Computed values

formula & symmetry & functional & distance between nearest indium atoms [Å] & closest Mg–In contact distance [Å] & closest Ca–In contact distance [Å] \\
\hline
tetragonal intermetallic CaMgIn3 & I-4m2 & DFT (r2SCAN) & 2.76 & 2.91 & 3.52 \\